DFT results

RPBE//r2SCAN+rVV10 gives the etch step (*O)2SiF2 + HCl(g) + NH3(g) → (*O)SiClF2 + *OH + NH3(g) (HCl breaking the Si-O back bond, with NH3 as the proton's relay; once the site has reacted with 1 HF) on α-cristobalite SiO<sub>2</sub> cut along the (101) plane and hydroxylated to 4.9 Q³ Si–OH groups per nm² (periodic slab with a lateral area of 1.63 nm²) (remark: not checked against measurements; a proton is already shared or passed in the adsorbed state) a pre-reaction coadsorption energy of the two molecules (negative values indicate binding) of -1.00 eV.